Formula, Symmetry, Case, Method, Remark, Result
removal of one oxygen atom from an isolated IrOI molecule to leave IrI, -, -, B2GP-PLYP-D3(BJ)//ωB97X-D3(BJ), not checked against measurements; a ground state's spin is unsure, bond dissociation energy at 0 K 5.08 eV
"Ir(111), with a quarter layer of O in fcc hollows (2×2)", -, "W atom (bonded to 5 Cl, and to O of the surface) of intact adsorbed WCl5, coverage 0.98 per nm²", r²SCAN+rVV10, a bond of the surface opens, shortest bond length W-Cl 2.25 Å; longest bond length W-Cl 2.52 Å; bond length W-O (to the surface) 1.76 Å; height above the adsorbate-free surface's top heavy atom 2.3 Å
aqueous [CrF2(H2O)4]⁺, -, "octahedral, quartet", B3LYP-D4/C-PCM with 12 explicit outer waters, -, mean bond length from Cr to F 1.897 Å; mean bond length from Cr to water 2.020 Å; number of hydrogen bonds donated to the outer waters 7; number of hydrogen bonds accepted from the outer waters 4
cubic InSb (indium antimonide), "F-43m, #216", intrinsic-type stacking fault on the (111) plane, LDA on r²SCAN geometries, -, step in an electron's potential energy across the fault (going towards the cation face) -0.007 eV
reaction Al(N(CH3)2)2(Cp)* → Al(N(CH3)2)2* + (Cp)* on Al-terminated Al3Ta(110), -, -, optB88-vdW//rev-vdW-DF2, "the same calculation in rev-vdW-DF2 missed its lab check; the barrier may be too low, as DFT didn't follow the whole path", activation barrier from the adsorbed reactant 1.07 eV; energy of the transition state relative to the gas-phase reactant -2.01 eV
gas-phase reaction GaMe2(OMe) → GaMe(OMe) + Me, -, -, ωB97M-V//PBE0-D3(BJ), not checked against measurements, bond dissociation enthalpy at 298 K 314.5 kJ/mol; Gibbs energy of reaction at 298 K and 1 bar 268 kJ/mol; Gibbs energy of reaction at 500 K and 1 bar 235 kJ/mol; Gibbs energy of reaction at 700 K and 1 bar 203 kJ/mol
dissociation of adsorbed CH3C into CH2C* and H* on Al-terminated Al3Ti(110), -, -, r²SCAN+rVV10//rev-vdW-DF2, not checked against measurements, reaction energy (each species adsorbed separately) 0.25 eV
monoclinic ZrO2, -, "interstitial As atom, in the energetically most favorable arrangement on its migration route", HSE06, not checked against measurements, "lowest principal value of the elastic dipole (positive if it expands the crystal) (charge -1, Fermi level at the valence band top) 5.3 eV; middle principal value of the elastic dipole (positive if it expands the crystal) (charge -1, Fermi level at the valence band top) 16.6 eV; highest principal value of the elastic dipole (positive if it expands the crystal) (charge -1, Fermi level at the valence band top) 29.1 eV"
Ru, -, "vacancy-mediated Cr diffusion on the Ru sublattice, path: the lowest for long-range travel", PBEsol, a rival form or path lies close; this method missed its lab check, migration barrier at a hydrostatic volume change of -1.5% 2.124 eV; migration barrier at a hydrostatic volume change of +1.5% 1.990 eV; migration barrier at -2% biaxial strain in the (001) plane 2.167 eV; migration barrier at +2% biaxial strain in the (001) plane 1.896 eV; migration barrier at -1% strain under uniaxial stress along [100] in the most favourable orientation 2.034 eV; migration barrier at +1% strain under uniaxial stress along [100] in the most favourable orientation 1.995 eV
anatase TiO2, -, "Ti monovacancy, charge -1, spin 1/2, about Cs symmetry, nucleus: Ti with 6 O at 1.85 to 2.04 Å, 2.04 Å from the atom with the most spin", HSE06, this charge is never the stable one; the state is in doubt, isotropic ⁴⁷Ti hyperfine coupling a 2.89 MHz; axial ⁴⁷Ti hyperfine coupling b (A∥ = a + 2b) 0.44 MHz; quadrupole coupling eQVzz/h of ⁴⁷Ti 49.1 MHz; field-gradient asymmetry η 0.14; net spin on the atom (in its Voronoi cell) -0.019 electrons; net s spin on the atom (in its PAW sphere) -0.001 electrons
an isolated pair of neutral C and Mn atoms, -, "lowest electronic state found, classical scattering by the repulsive part of the potential, by centre-of-mass energy", scalar-relativistic LDA, not checked against measurements, momentum-transfer cross section (at 100 eV) 1.78 Å²; momentum-transfer cross section (at 300 eV) 1.05 Å²; momentum-transfer cross section (at 1000 eV) 0.483 Å²; momentum-transfer cross section (at 3000 eV) 0.197 Å²
amorphous HfO2 with 6.7 OH per 100 Å² of surface, -, "reaction HfCl4 → HfCl3* + Cl* at a full inhibitor layer of butanethiol (bound by BuSH + OH* → C4H9S* + H2O; 3.3 per nm²), 1.19 nm² periodic slab, gas held at 10 Pa", transition-state theory on ωB97M-V//r²SCAN+rVV10, not checked against measurements; an unconfirmed saddle; one patch of a glass that a learned potential made; with estimated vibrations, log10 of the rate constant of the reaction from the adsorbed state in s⁻¹ (250 °C) 5.8
"Si dangling bond with three Si back-bonds near the SiO2/Si0.75Ge0.25(001) interface, the Si0.75Ge0.25 strained to Si", -, "0.8 Å into the Si0.75Ge0.25 from interface 2, total charge 0, reaction: Si-H + H′2 → Si-H′ + HH′", RPBE, one path at one site in one model; the same calculation in HSE06 missed its lab check, energy of the initial state relative to the neutral passivated site alone and H2 in the gas 0.57 eV; energy of the transition state relative to the neutral passivated site alone and H2 in the gas 2.92 eV; energy of the final state relative to the neutral passivated site alone and H2 in the gas 0.57 eV
the aqueous oxidation of the Ge-H bond of GeH(GeH3)2-H (a cluster model of germanium) by H2O2 with NH3, -, "3 further explicit waters, etchant at 1 mol/L, its parts already together, one-step oxidation", ωB97M-V/C-PCM//B3LYP-D4, "this method missed its lab check; the change with temperature is unreliable; B3LYP-D4 and ωB97M-V disagree, so the saddle may be misplaced; probably too high, as this functional overestimates saddles with a long O-O bond; ωB97M-V's barriers for Ge and SiGe are far above those from measured etch rates", "log10 of the Eyring rate per bond in s⁻¹ (80 °C, 1 mol/L of preassociated etchant) -14.8"
GaN (gallium nitride), -, "Na at the Ga position, charge -1, spin 1/2, about Cs symmetry, nucleus: Na with 4 N at 2.19 to 2.26 Å, part of the defect, 2.26 Å from the atom with the most spin", HSE06, the isotropic part lacks core polarization, principal ²³Na hyperfine value (smallest in size) 13.4 MHz; principal ²³Na hyperfine value (middle in size) -18.6 MHz; principal ²³Na hyperfine value (largest in size) -18.6 MHz
rhombohedral Li2BaMg2Si2 (lithium barium magnesium silicide), "R-3m, #166", r2SCAN lattice parameters and atomic positions, r²SCAN + Boltzmann transport with a constant mean free path, "this method missed its lab check; its Fermi surface is small, so slight doping could change this greatly; it has a gap, or nearly one, in some functional, so may be no metal; the bands' parts of the mean Hall coefficient nearly cancel, so unequal scattering could change even its sign", apparent carrier density from the size of the mean Hall coefficient at 295 K 0.0996 ×10²² cm⁻³; Hall mobility at 295 K per nm of mean free path 2.20 cm²/(V s)
the gas-phase reaction Al(C2H5)2(hfac) → AlH(C2H5)(hfac) + C2H4, -, hfac: hexafluoroacetylacetonate, ωB97M-V//PBE0-D3(BJ), not checked against measurements, reaction enthalpy at 298 K 126.1 kJ/mol
(110) face of bare molybdenum, -, "ordered monolayer of the alkyne C14H26 (R-C≡CH → RCC* + ½ H2, R = dodecyl), 1-molecule cell, 3.58 molecules/nm²", optB88-vdW on rev-vdW-DF2 geometries, this kind of calculation missed its lab check; such changes were mostly too negative; noisy by about 0.05 eV, change in work function on coating -0.82 eV
isolated neutral Be–Re atom pair, -, "lowest state found, E(AB) − E(A) − E(B)", scalar-relativistic r²SCAN, not checked against measurements, interaction energy (0.15 Å apart) 8812.7 eV; interaction energy (0.2 Å apart) 4854.9 eV; interaction energy (0.25 Å apart) 2951.5 eV; interaction energy (0.3 Å apart) 1928.5 eV; interaction energy (0.35 Å apart) 1314.7 eV; interaction energy (0.4 Å apart) 919.0 eV
a-GaZnO (Ga:Zn = 5:1), -, "Ga atom (bonded to 4 O; 3.49 Å from the defect) at interstitial H (charge -1; as a hydroxyl; nearest metals Ga at 2.4 Å, Ga at 2.6 Å, Ga at 2.6 Å, Ga at 2.8 Å and Zn at 2.8 Å)", LAK on r²SCAN geometries, "such values missed their lab check; a learned potential made the glass; it may ionize in a larger cell; metals trap two of the electrons, and in HSE06 such forms are almost never as stable as charge +1; includes a lasting rearrangement of the glass", quadrupole coupling C_Q of ⁷¹Ga -9.7 MHz
3C-SiC, -, "La at the Si position, 1 × 10²⁰ cm⁻³ neutral defects, each with 1 unpaired spin", PBEsol (partly with r²SCAN force constants) + T-matrix and Boltzmann transport, "the same calculation in r2SCAN missed its lab check; leaves out scattering by the defect's spin or reorientation; from a small supercell, whose images affect the defect strongly; sensitive to a small gap between the defect's levels", mean phonon-defect scattering rate (2 THz) 62 ns⁻¹; mean phonon-defect scattering rate (3 THz) 88 ns⁻¹; mean phonon-defect scattering rate (4 THz) 130 ns⁻¹; mean phonon-defect scattering rate (6 THz) 68 ns⁻¹; mean phonon-defect scattering rate (8 THz) 120 ns⁻¹; mean phonon-defect scattering rate (12 THz) 93 ns⁻¹
the gas-phase dissociative electron attachment e⁻ + PtMe3(OH) → PtMe3⁻ + OH, -, -, ωB97M-V//ωB97X-D3(BJ), not checked against measurements, thermochemical threshold energy at 0 K 1.06 eV
"bare, unpassivated (001) surface of the C54 polymorph of TiSi2", -, "surface Si atom (bonded to Si and 3 Ti, and to 2 Si of the adsorbate; 0.1 Å above the adsorbate-free surface's top heavy atom) beside reacted Si2H6 (split into 2 × SiH3 (on Si and Ti)), at a coverage of 0.64/nm²", PBEsol ΔSCF on r²SCAN+rVV10 geometries, "its lab check passed, but had no case like this; the thin slab distorts; the surface is metastable, as it has a lower form; other products may be lower", "core-level Si 2p3/2 binding energy (from the Fermi level, calibrated to one measured line) 99.66 eV; core-level Si 2p3/2 binding-energy shift (relative to the substrate's own line) 0.50 eV"
monoclinic InGaZnO4 (indium gallium zinc oxide), "P2/m, #10", "In monovacancy, Ga and Zn ordered in rows, charge -1, spin 1, on the In site with 6 O at a mean 2.19 Å, about C2h symmetry, nucleus: In with 6 O at 2.12 to 2.28 Å, 3.98 Å from the atom with the most spin, mean of 2 alike", r²SCAN on HSE06 geometries, this charge is never the stable one; the isotropic part lacks core polarization, isotropic ¹¹⁵In hyperfine coupling a -8.38 MHz; axial ¹¹⁵In hyperfine coupling b (A∥ = a + 2b) -0.10 MHz